crystal & space group & system & theory & remark & result \\
\hline
As vacancy near where Al$_{2}$O$_{3}$ meets the cation-terminated (001) face of In$_{0.5}$Ga$_{0.5}$As & - & 1.9 Å into the In0.5Ga0.5As from interface 2, the lower cation-terminated (001) face of In0.5Ga0.5As against Al2O3, at a site bonded to 2 Ga + 2 In & r²SCAN & one site in one model; the defect moves or rebonds away from this site; includes a wider rearrangement of the stack; the same calculation in HSE06 missed its lab check & effective correlation energy U (charge -2) -0.82 eV \\
gas-phase dissociative ionization e⁻ + Ir(MeCp)(cod) → Ir(cod)⁺ + MeCp + 2 e⁻ & - & cod: 1,5-cyclooctadiene & PBE0-D3(BJ)//ωB97X-D3(BJ) & not checked against measurements & thermochemical threshold energy at 0 K 10.70 eV \\
amorphous-phase Ga$_{2}$O$_{3}$ & - & Ga atom (bonded to 4 O at 1.81 to 1.88 Å), defect-free, quenched sample 4 & r2SCAN with semicore states & such values missed their lab check; a learned potential made the glass & quadrupole coupling C_Q of ⁷¹Ga -21.9 MHz \\
reaction Mo(CO)6(g) + 4 SiH3Cl(g) → MoSi2(s) + 2 SiCl2(g) + 6 CO(g) + 6 H2(g) & - & - & ωB97M-V with measured sublimation enthalpies and rev-vdW-DF2's formation energy of the solid & this method missed its lab check & reaction enthalpy at 298 K 3.20 eV \\
adsorbate-free Si(001)-(2×1) & - & reaction Si3H8(g) → SiH(SiH3)2* + H* (dissociative adsorption) at the two atoms of one dimer (bare Si and bare Si), 2.36 nm² cell & r2SCAN+rVV10 & this method missed its lab check on barriers & activation barrier (from the adsorbed state) 0.28 eV; transition-state energy (relative to the separated reactants) -0.50 eV; reverse barrier 2.23 eV; overall barrier (largest rise from any state to a later one) 0.28 eV \\
a-InGaZnO (In:Ga:Zn = 10:1:1) & - & In atom (with a share of the trapped electrons; neighbours O at 2.12, 2.16, 2.16 and 2.16 Å; nearest metal Ga at 2.81 Å; 5.45 Å from the defect) at interstitial H (charge -1; as a hydroxyl; nearest metals In at 2.6 Å, Ga at 2.7 Å, In at 2.7 Å, In at 2.7 Å and In at 2.8 Å) & r2SCAN ΔSCF & not checked against measurements; a learned potential made the glass; it may ionize in a larger cell; metals trap two of the electrons, and in HSE06 such forms are almost never as stable as charge +1; without the cell's charged background, about 0.2 eV higher per unit of positive charge & core-level In 3d binding-energy shift (relative to its element's mean in the defect-free film) -0.25 eV \\
the gas-phase reaction Al(CH3CH(CH3)O)(CH3)2 → Al(CH3)3 + CH3CHO & - & - & RPBE//PBE0-D3(BJ) & the same calculation in ωB97M-V missed its lab check on main-group barriers & activation enthalpy at 298 K (one step) 141.3 kJ/mol \\
gaseous AuMe & - & name: methylgold & PBE0-D3(BJ)//ωB97X-D3(BJ) & not checked against measurements & vertical ionization energy 9.40 eV; adiabatic ionization energy 9.33 eV; vertical electron affinity 0.54 eV; adiabatic electron affinity 0.62 eV; anion vertical detachment energy 0.70 eV \\
F-43m GaAs containing 3.4×10²⁰ cm⁻³ of Sn_Ga defects (1.56% of Ga sites) & - & periodic array of neutral dopants, at the undoped r2SCAN lattice, no spin-orbit coupling & LAK on r2SCAN geometries & not checked against measurements; the Fermi level is uncertain; the sampled k-points may miss some valleys & Fermi level above the conduction band edge 0.493 eV \\
clean a-InGaZnO$_{4}$ slab & - & reaction SiH2Cl2 → SiH2Cl* + Cl* (dissociative adsorption), 1.16 nm² cell & r2SCAN+rVV10 & one patch of a glass that a learned potential made & zero-point correction to the reaction energy (from the separated reactants to the product) 0.05 eV \\
one Sn atom on a free-standing 1H-MoSe$_{2}$ sheet with a MoSe3 vacancy complex cut from the top side, three Se neighbours of the missing Mo being absent & - & where it lands from below & r2SCAN+rVV10 & this method missed its lab check & height above the sheet's mid-plane -1.95 Å \\
elementary step SiHI$_{3}$* + * → SiHI$_{2}$* + I* on TaSi$_{2}$(10$\bar{1}$2) with Si termination & - & - & rev-vdW-DF2 & - & Si-I distance in the transition state (breaking bond) 2.68 Å; magnitude of the transition state's imaginary frequency (rigid slab) 42 cm-1; net Bader charge on the adsorbate in the transition state -0.18 e; zero-point correction to the forward barrier 0.00 eV \\
SiH$_{3}$OH on Si-terminated Mo$_{5}$Si$_{3}$(110) & - & - & optB88-vdW//rev-vdW-DF2 & the same calculation in rev-vdW-DF2 missed its lab check on binding energies & harmonic free energy of adsorption at 10 Pa (200 °C) 0.01 eV; harmonic free energy of adsorption at 10 Pa (300 °C) 0.26 eV; harmonic free energy of adsorption at 10 Pa (400 °C) 0.52 eV \\
vitreous HfSiO$_{4}$ & - & reaction Hf-O + H2 → Hf-H + H-O of one molecule with one Hf-O bond, at one 2.06 Å bond picked as typical, with the attacked Hf bonded to 6 O, and the leaving O to 3 Hf at angles of 111° and 115° to the bond, at the transition state & r2SCAN+rVV10 & a learned potential made the glass; other bonds change too; the attacked bond doesn't fully break & Bader charge of the attacked Hf 2.66 e; Bader charge of the leaving O -1.34 e; Bader charge of the molecule's attacking H -0.57 e; Bader charge of the transferred H 0.64 e \\
O-MoOF$_{3}$*-bearing amorphous TiO$_{2}$ surface with 4.1 OH per nm², made by O-H* + MoOF$_{4}$ → O-MoOF$_{3}$* + HF & - & H2 adsorbed, 1.46 nm² cell & rev-vdW-DF2//r2SCAN+rVV10 & not checked against measurements; one patch of a glass that a learned potential made; the reference surface relaxed to a lower form & molecular adsorption energy (negative if bound) -0.10 eV \\
reaction Ru(acac)(CO)2* → Ru(acac)(CO)* + CO* on Al-terminated RuAl(100) & - & acac: acetylacetonate & rev-vdW-DF2 & this method missed its lab check & activation barrier from the adsorbed reactant 1.63 eV \\
wurtzite Al0.67Sc0.33N with Lu on 16.7% of the cation sites & - & stress-free, one quasi-random Al24Sc16Lu8N48 cell & r²SCAN & the same calculation in r2SCAN+rVV10 missed its lab check & optical permittivity perpendicular to c 5.31; optical permittivity along c 5.57 \\
Cu_6 cluster on a 1T-PtSe$_{2}$ monolayer & - & lowest flat-lying form & r2SCAN+rVV10 & - & shortest Cu-Cu distance within the cluster 2.34 Å; shortest distance to a surface Se atom 2.34 Å; net Bader charge on the cluster 0.67 e; net Hirshfeld spin moment on the cluster 0.0 μB; adhesion energy against the free cluster frozen in this shape (positive if bound) 4.51 eV \\
β-trisilicon tetranitride & - & Re$_\text{Si}$ defect, net spin 1 μB at charge -4 and 2 μB at charge -5, in a metastable form at charge -5 & HISS & one charge is never the lowest (negative U); an unsure charge correction; such values missed their lab check & relaxation energy (charge -4, from the geometry of charge -5) 0.90 eV; Huang Rhys factor (charge -4, from the geometry of charge -5) 24; effective phonon energy (charge -4, along the -4/-5 configuration coordinate) 31 meV; relaxation energy (charge -5, from the geometry of charge -4) 1.01 eV; Huang Rhys factor (charge -5, from the geometry of charge -4) 23; effective phonon energy (charge -5, along the -4/-5 configuration coordinate) 37 meV \\
the gas-phase dissociation LaI2⁺ → LaI + I⁺ & - & - & ωB97M-V//ωB97X-D3(BJ) & not checked against measurements; includes a large, rough spin-orbit shift; a ground state's spin is unsure; spin-contaminated & dissociation energy at 0 K 8.10 eV \\
ring opening of adsorbed cyclo[CCCHCHCH] to adsorbed CCHCHCHC on the mixed Al/Sc-terminated Al$_{3}$Sc(111) surface & - & - & harmonic transition-state theory on rev-vdW-DF2 & this method missed its lab check on barriers & log10 of the forward rate constant in s⁻¹ (200 °C) 1.5; log10 of the forward rate constant in s⁻¹ (300 °C) 3.6; log10 of the forward rate constant in s⁻¹ (400 °C) 5.2; log10 of the backward rate constant in s⁻¹ (300 °C) 9.7 \\
gas-phase bond fission of S(O)H$_{2}$ yielding S(O)H + H & - & - & CCSD(T)//ωB97X-D3(BJ) & not checked against measurements & bond dissociation energy at 0 K 2.41 eV \\
the gas-phase dissociative electron attachment e⁻ + MoO2(NH2)2 → MoO2(NH2) + NH2⁻ & - & - & PBE0-D3(BJ)//ωB97X-D3(BJ) & not checked against measurements & thermochemical threshold energy at 0 K 3.19 eV \\
α-cristobalite SiO2(101) with 4.9 single silanols per nm² & - & etch step (*O)2SiF2 + H2O(g) → (*O)SiF2(OH) + *OH (H2O breaking the Si-O back bond; once the site has reacted with 1 HF), 1.63 nm² cell & transition-state theory on RPBE//r2SCAN+rVV10 & r2SCAN+rVV10 missed its lab check on barriers; a higher saddle may lie on the way & log10 of the rate of crossing the barrier in s⁻¹ (from the gas at 1 Torr, per free site, 25 °C) -17.3; log10 of the rate of crossing the barrier in s⁻¹ (from the gas at 1 Torr, per free site, 250 °C) -9.2; log10 of the rate of crossing the barrier in s⁻¹ (from the gas at 1 Torr, per free site, 600 °C) -4.8; log10 of the rate constant of crossing the barrier in s⁻¹ (from the adsorbed state, 25 °C) -11.6; log10 of the rate constant of crossing the barrier in s⁻¹ (from the adsorbed state, 250 °C) -1.4; log10 of the rate constant of crossing the barrier in s⁻¹ (from the adsorbed state, 600 °C) 4.0 \\
wurtzite AlN with La on 8.33% of the cation sites & - & (0001) film at +3% biaxial strain, one quasi-random Al44La4N48 cell & r2SCAN+rVV10 & this method missed its lab check & optical permittivity perpendicular to c 4.74; optical permittivity along c 4.84 \\
a-InGaZnO (In:Ga:Zn = 1:1:4) & - & Ga atom (neighbours O at 1.85, 1.86 and 1.87 Å; nearest metal Zn at 2.90 Å; 1.76 Å from the defect) with the most spin in its sphere at an O vacancy holding one H (charge 0; as H on metal; the missing O was bonded to 1 Ga and 2 Zn; nearest metals Ga at 1.8 Å, Zn at 1.9 Å, Zn at 2.1 Å, Zn at 3.2 Å and Zn at 3.2 Å) & LAK on r2SCAN geometries & a learned potential made the glass; this form is never the stable one in HSE06 & net s spin on the atom (in its PAW sphere) 0.103 electrons; net p spin on the atom (in its PAW sphere) 0.110 electrons; net d spin on the atom (in its PAW sphere) 0.005 electrons \\
aqueous conversion of [Hg(C2O4)(H2O)3] (trigonal bipyramidal, singlet, ligand bound by 2 carboxyl O) to [Hg(C2O4)(H2O)4] (octahedral, singlet, ligand bound by 2 carboxyl O) & - & balanced by liquid water; ligand, in any protonation state: oxalate & ωB97M-V/SMD//B3LYP-D4 with 12 explicit outer waters and a learned potential's vibrations & not checked against measurements; unsure by about 10 kJ/mol & standard Gibbs energy change at 25 °C 3.0 kJ/mol \\
decomposition of adsorbed CCHCO to adsorbed CHC and adsorbed CO on the Ir(211) surface & - & - & rev-vdW-DF2 & this method missed its lab check & activation barrier from the adsorbed reactant 0.38 eV \\
bare Cu(111) & - & C atom (bonded to H, C and N; one of 2 alike) of intact adsorbed 1,3-dimethylimidazol-2-ylidene, coverage 1.14 per nm² & r2SCAN ΔSCF on r2SCAN+rVV10 geometries & its lab check passed, but had no case like this; the hole is probably overscreened in this small cell; a charge-transfer final state, so the main line may lie higher & core-level C 1s binding energy (from the Fermi level, calibrated to one measured line) 286.18 eV \\
rock-salt lanthanum monoantimonide & Fm$\bar{3}$m, no. 225 & r2SCAN structure & HSE06 + Boltzmann transport with a constant mean free path & not checked against measurements; without dispersion, so weakly bound layers or chains may lie too far apart; its Fermi surface is small, so slight doping could change this greatly & transverse orbital magnetoresistance Δρ/ρ (averaged over three axes, with field times mean free path at 100 T nm) 5.9 %; transverse orbital magnetoresistance Δρ/ρ (averaged over three axes, with field times mean free path at 1000 T nm) 220 %; longitudinal orbital magnetoresistance Δρ/ρ (averaged over three axes, with field times mean free path at 100 T nm) 0.59 %; longitudinal orbital magnetoresistance Δρ/ρ (averaged over three axes, with field times mean free path at 1000 T nm) 3.0 % \\
interstitial O in amorphous In-Ga-Zn oxide (In:Ga:Zn = 4:2:3) & - & at a site where it rests at charge 0 as a peroxide ion, with O bonded to Zn at 1.91 Å, Zn at 2.05 Å, and O bonded to In at 2.13 Å, In at 2.28 Å, In at 2.52 Å, Fermi level at the conduction band minimum, against ½O2 & r²SCAN & a learned potential made the glass; not checked against measurements, and a related check on crystals missed; a single hole may be bound too weakly; one site in one model & formation energy (charge -1) 0.86 eV \\
bimolecular gas-phase abstraction step H + Al(CH$_{3}$)$_{2}$Cl → Al(CH$_{2}$)(CH$_{3}$)Cl + H$_{2}$ & - & - & CCSD(T)//ωB97X-D3(BJ) & - & reaction enthalpy at 298 K -23.8 kJ/mol \\